{"compound": "baddeleyite (ZrO2)", "system": "Ti at the Zr position complexed with Ca at the Zr position, charge -1, spin 1/2, about C1 symmetry, nucleus: Zr with 7 O at 1.99 to 2.35 Å, 2.19 Å from the atom with the most spin", "method": "PBEsol on HSE06 geometries", "remark": "this charge is never the stable one; the isotropic part lacks core polarization", "axial ⁹¹Zr hyperfine coupling b (A∥ = a + 2b) [MHz]": -0.60}